* GaBN2 in P-4m2: BEEF-vdW (remark: doubtful: the cell and its end members may not have kept one structure) enthalpy of mixing ΔH<sub>mix</sub> from the F-43m end members GaN and BN 357.4 meV per atom
* B<sub>3</sub>GaN<sub>4</sub> in P-43m: DFT (LDA) (remark: doubtful: it includes the strain energy of another functional's geometry) enthalpy of mixing ΔH<sub>mix</sub> from the F-43m end members GaN and BN 330.4 meV per atom